Computed values

With r2SCAN, we obtain for O in an interstitial position (O_i) in C2SiTi3 [#194] (another low-energy site, O with 3 Si and 2 Ti neighbors, 1.77 Å from the nearest ideal Si lattice position) (remark: not checked against measurements; the lowest interstitial has a host atom off its site, which may take a high barrier to reach) an energy above the r2SCAN most stable configuration, 6-fold Ti-coordinated O with host C shifted from its lattice positions, ZPE not included of 0.05 eV.
With PBEsol on rescaled r2SCAN geometries, we obtain for P in an interstitial position (P_i) in Si2Ti [#63] (alternative low-energy site, P replacing and ejecting Si, coordinated by 3 Si and 4 Ti, displaced Si host atoms, 0.35 Å from closest ideal Si position) (remark: not checked against measurements; the lowest interstitial has a host atom off its site, which may take a high barrier to reach) a ΔE vs. r2SCAN ground-state site (P coordinated by 2 Si + 6 Ti, off-site host Si), excl. ZPE of 0.11 eV.
With r2SCAN+rVV10 on rescaled r2SCAN geometries, we obtain for B in an interstitial position (B_i) in Al2Au [#225] (another low-energy site, B with 1 Au and 4 Al neighbors, 1.40 Å from the nearest ideal Au lattice position) (remark: not checked against measurements; the lowest interstitial has a host atom off its site, which may take a high barrier to reach) an energy above the r2SCAN most stable configuration, 8-fold Al-coordinated B with host Au shifted from its lattice positions, ZPE not included of 0.26 eV.
Calculations on P in an interstitial position (P_i) in Al3Ni2 [#164] (other low-energy position, P in place of a host Al pushed off-site, P neighbors Ni ×5 and Al ×4, P offset 0.19 Å from the nearest regular Al lattice site) with RPBE on rescaled r2SCAN geometries (remark: not checked against measurements) yield an energy above the r2SCAN ground-state configuration (P coordinated by 6 Ni and 4 Al, host Al displaced from its lattice position, ZPE not included) of 0.15 eV.
Calculations on I in an interstitial position (I_i) in AlRu [#221] (another low site, I takes a site of Al and pushes that atom out, I next to 7 Ru and 5 Al, host Al/Ru displaced off the lattice sites, 0.13 Å from the nearest ideal Al site) with RPBE on rescaled r2SCAN geometries (remark: not checked against measurements; the lowest interstitial has a host atom off its site, which may take a high barrier to reach; the small cell strains the interstitial, raising its energy) yield an energy above the r2SCAN ground-state configuration (I coordinated by 8 Ru and 5 Al, host Al displaced from its lattice position, ZPE not included) of 0.19 eV.
Calculations on I in an interstitial position (I_i) in Ni3Si [#221] (another low site, I takes a site of Si and pushes that atom out, I next to 11 Ni, one Si atom moved from its own site to a site of Ni, host Ni displaced off the lattice sites, 0.20 Å from the nearest ideal Si site) with r2SCAN (remark: not checked against measurements; the lowest interstitial has a host atom off its site, which may take a high barrier to reach; the whole cell distorts with the interstitial, so it may depend much on the cell's size; the small cell strains the interstitial, raising its energy) yield an energy difference from r2SCAN's most stable I site with 12 Ni neighbors and off-lattice host Ni/Si, excluding ZPE of 0.07 eV.
With r2SCAN, we obtain for Cl in an interstitial position (Cl_i) in IrO2 [#136] (other low-energy position, Cl in place of a host O pushed off-site, Cl neighbors Ir ×3 and O ×5, Cl offset 0.38 Å from the nearest regular O lattice site) (remark: not checked against measurements) an energy above the r2SCAN ground-state configuration (Cl coordinated by 3 Ir and 2 O, host O displaced from its lattice position, ZPE not included) of 0.09 eV.
Calculations on Cl in an interstitial position (Cl_i) in CNb [#225] (other low-energy position, Cl in place of a host C pushed off-site, Cl neighbors Nb ×6 and C ×13, Cl offset 0.10 Å from the nearest regular C lattice site) with r2SCAN+rVV10 on rescaled r2SCAN geometries (remark: not checked against measurements; the small cell strains the interstitial, raising its energy) yield an energy above the r2SCAN ground-state configuration (Cl coordinated by 6 Nb and 6 C, host C displaced from its lattice position, ZPE not included) of 0.03 eV.
Calculations on He in an interstitial position (He_i) in CoSi [#198] (another low-energy site, He with 1 Co and 3 Si neighbors, 1.51 Å from the nearest ideal Co lattice position) with RPBE on rescaled r2SCAN geometries (remark: not checked against measurements) yield an E − E_ref (no ZPE, ref. = most stable site in r2SCAN, with He adjacent to 2 Co + 1 Si) of 0.07 eV.